Calculated properties

At the DFT-r2SCAN level, Co solute at the CSL-matched Mo(110)‖Ti(0001) interface (solute coverage 1 atom per 1.05 nm², 15:14 coincidence cell, 0.4° rotation, Ti strained 1.4% and -0.6%) (remark: not checked against measurements; an idealized interface, with no sites tried inside the Ti; the partner has distorted; the host has moments that may be an artifact) shows a free-surface segregation energy E_seg (substitutional site in bulk Mo → Ti fracture surface, negative if bound) of -0.48 eV.